Computed values

When the (02-21) surface plane of NaLaTi2O6 in R3 is calculated with r²SCAN, the surface energy is 1.1 J/m2.
When the (110) surface plane of TiCuGe in I4/mmm is calculated with r²SCAN, the surface energy is 1.6 J/m2.
We ran r²SCAN on the (021) surface plane of MnCoSi2 in P21 and found that its surface energy is 1.9 J/m2.
When the (331) surface plane of Ra2RuH6 in Fm-3m is calculated with r2SCAN+rVV10, the surface energy is 0.7 J/m2.
We ran r2SCAN+rVV10 on the (0001) surface plane of Bi7Se11 in P-3m1 and found that its surface energy is 0.1 J/m2.
When the (100) surface of Ba2InBi2F in P42/mcm is calculated with r2SCAN+rVV10 (remark: may be polar), the surface energy is 0.7 J/m2.
We ran r²SCAN on the (21-31) surface plane of Sr3GeO in P63/mmc (remark: may be polar) and found that its surface energy is 0.7 J/m2.
When the (010) surface plane of Gd2MgGeO6 in P21/c is calculated with r²SCAN, the surface energy is 1.4 J/m2.